{"formula": "Ta₄O₇Cl₅", "sg": "Pmmm", "xc": "r2SCAN meta-GGA", "magnetic moment per atom [μB/atom]": 0.0}
{"formula": "Na₂CuMgF₆", "sg": "P2₁/c", "xc": "r2SCAN meta-GGA", "remark": "the magnetic order is undecided", "maximum local magnetic moment [μ_B]": 0.79, "Js [T]": 0.10, "min(E_non-FM) − EFM [meV per magnetic atom]": 0.0}